the aqueous equilibrium [Cr(H2O)6]³⁺ + C6H4N3⁻ ⇌ [Cr(C6H5N3)(OH)(H2O)4]²⁺ + H2O, ligand, in any protonation state: benzotriazole; ωB97M-V/C-PCM//B3LYP-D4 with no outer waters (remark: the same calculation in ωB97M-V/SMD missed its lab check); log10 of the binding constant at 25 °C 26.0
3-cation-layer free-standing (0001) slab of hexagonal wurtzite ZnO (P63mc), 2×2 in-plane supercell, A = 36 Å², 2 OH⁻ added to the positive termination and an equal number of H⁺ to the negative one; r2SCAN on r2SCAN+rVV10 geometries (remark: not checked against measurements; sensitive to the arrangement of H); vacuum level at the polarization's positive face minus that at its negative face -0.83 eV
Rh vacancy on CsCl-structured RhAl(210) with Al termination, bulk-truncated surface, most stable termination; r2SCAN (remark: not checked against measurements); effective formation energy (against the bulk, stoichiometric crystal at 300 °C) 0.92 eV
O on Sb's site in free-standing monolayer antimonene (buckled honeycomb); r2SCAN+rVV10; most stable charge with Fermi level in mid gap 0.00 e